Computed values

When the orthorhombic TiSi(001)/tetragonal HgCdTe2(100) [zincblende (110)] interface is calculated with r2SCAN+rVV10 with HSE06 band edges (remark: this method failed a lab check: a barrier's change between two metals on one substrate), the n-type Schottky barrier is -0.39 eV and the p-type Schottky barrier is 0.83 eV.